Computed values

We ran rVV10 on PtSe2Br6 [P-1] and found that its V/N is 30.9 Å^3/atom. We ran HISS on Ag3Cu5 [Cmmm] and found that its V/N is 14.2 Å^3/atom. When Hf4PtPd [P4/mmm] (-1.2% uniaxial strain along [001]) is calculated with r²SCAN, the calculated band-gap energy is 0.00 eV. When Cd3Hg2S3Se2 [R3m] is calculated with Stillinger-Weber (force field), the B_0 is 58 GPa. When Sr2Au3Pb [R-3m] is calculated with r²SCAN+rVV10, the electronic DOS in a window of about ±0.2 eV centered on the Fermi energy is 0.419 states/eV per atom. When Ti3Al2 [R-3m] is calculated with WC, the V/N is 16.1 Å^3/atom. When BaCaTe2 [P4/mmm] (on the lattice of SrCaTe2) is calculated with HSE, the calculated smallest valence-to-conduction band gap at the same k-point is 2.056 eV. We ran HSE12 on CoPt2Ni [P2/m] and found that its isotropic aggregate V_P is 4.727 km/s, its v_t (polycrystal) is 2.597 km/s and its Debye temperature derived from elastic moduli is 359.7 K. When Ti3GaAl2 [Cmmm] is calculated with HSE, the lowest ω_opt(Γ) (< 0 if imaginary) is 173.8 cm⁻¹. When Ti4MoAl3 [I4/mmm] is calculated with GGA-PBEsol, the elastic constant C33 is 150.2 GPa, the elastic constant C44 is 105.3 GPa, the ν_VRH is 0.343, the isotropic aggregate V_P is 6.418 km/s, the v_t (polycrystal) is 3.140 km/s and the Debye temperature derived from elastic moduli is 419.9 K. We ran r²SCAN+D3(BJ) on BaPtZn [P63/mmc] and found that its formation energy is -0.70 eV atom⁻¹. We ran r²SCAN+rVV10 on Ni2CuAl [Pmmm] and found that its electronic DOS in a window of about ±0.2 eV centered on the Fermi energy is 0.340 states/eV per atom and its average Fermi velocity is 5.475 10⁵ m/s. We ran GGA-PBEsol on Ga2CS [I-42d] (biaxially strained by -2.4% in the (100) plane) (remark: doubtful: two programs disagree under PBEsol) and found that its V/N is 15.2 Å^3/atom. We ran AM05 on ZrRuAuZn [I-4m2] and found that its electronic DOS in a window of about ±0.2 eV centered on the Fermi energy is 0.412 states/eV per atom and its average Fermi velocity is 5.432 10⁵ m/s. We ran r²SCAN on Rb2CdF2Cl2 [I4/mmm] (under an applied pressure of 1.5 GPa) and found that its unit-cell edge length a is 4.531 Å, its length of lattice vector c is 15.48 Å, its density is 4.099 g/cm3, its average nearest-neighbour interatomic distance is 2.554 Å, its minimum first-shell coordination distance d_min of Cd is 2.265 Å and its longest Cd–X distance (X = first-shell neighbor) is 2.550 Å. We ran r²SCAN+rVV10 on OsPd5 [Cmmm] and found that its electronic DOS in a window of about ±0.2 eV centered on the Fermi energy is 1.114 states/eV per atom. When TiVS3Se [Cm] is calculated with HSE03, the maximum local spin moment is 1.392 Bohr magnetons. When In3Al2P2Sb3 [R3m] (+3% uniaxial strain along [1-100]) is calculated with N12, the V/N is 28.5 Å^3/atom. We ran PET-MAD-S 1.6 (machine-learned potential) on NbRhCoZn [I-4m2] (at 20 GPa) and found that its V/N is 12.6 Å^3/atom. We ran SevenNet-0 (machine-learned potential) on Rb2In2SiGe3O12 [P1] and found that its V/N is 14.2 Å^3/atom. We ran HSE on MgCd2S2Se [P1] and found that its calculated band-gap energy is 1.17 eV. We ran HSE on Sr3InO [Pm-3m] (lattice fixed to that of Ba3InO) and found that its lowest ω_opt(Γ) (< 0 if imaginary) is -75.30 cm⁻¹. We ran rev-vdW-DF2 on GaPSiSe [P3m1] and found that its formation energy is -0.31 eV atom⁻¹. When Y2CuAgSn [Amm2] is calculated with GGA-PBEsol, the V/N is 21.7 Å^3/atom.